| Formula | Symmetry | Functional | Average electron effective mass [m_e] |
|---|---|---|---|
| Ca3Mg6Sb2PAs3 | P31m, trigonal | BEEF-vdW | 0.37 |
| ScYAl2O6 | P-3m1, trigonal | GGA-PBEsol | 0.42 |